DFT results

Task: estimate the r2SCAN result for a neutral vacancy on the Al sublattice (VAl) in Ag<sub>2</sub>CuAl (P2/m) (32-atom supercell).
Answer: electronic density of states near the Fermi level (within about 0.4 eV) 0.274 states/eV per atom

Q: What does HSE06 give for Pt substituting for Cu (next to 5 In and 9 Ni) in Ni5Cu3In4 (P3m1) (1 in 9)?
A: The electronic density of states near the Fermi level (within about 0.4 eV) is 0.372 states/eV per atom.

Task: estimate the HISS result for Y<sub>4</sub>SnN<sub>2</sub>S (P-6m2).
Answer: electronic density of states near the Fermi level (within about 0.4 eV) 0.278 states/eV per atom

Q: What does HSE06 give for the (110) surface of WCrB2 (I41md) (6.4 Å film)?
A: The electronic density of states near the Fermi level (within about 0.4 eV) is 0.347 states/eV per atom.